DFT results

We ran r2SCAN on La₂MgMnSe₅ (lanthanum magnesium manganese selenide) (Cmc2₁, #36) and found that its Pugh's ratio B/G is 2.18, its speed of sound (longitudinal) is 4.24 km/s, its S-wave velocity V_S is 2.26 km/s, its average elastic wave velocity v_m is 2.53 km/s, its characteristic Debye temperature Θ is 258 K and its κ_min is 0.57 W/m-K.

When ordered Zr₀.₂₅Ti₀.₇₅As₀.₅P₀.₅ (P3m1, #156) is calculated with r2SCAN (remark: metallic, and in good metals electrons carry most of the heat), the Pugh's ratio B/G is 1.54, the speed of sound (longitudinal) is 6.83 km/s, the S-wave velocity V_S is 4.03 km/s, the average elastic wave velocity v_m is 4.46 km/s, the characteristic Debye temperature Θ is 516 K and the κ_min is 1.3 W/m-K.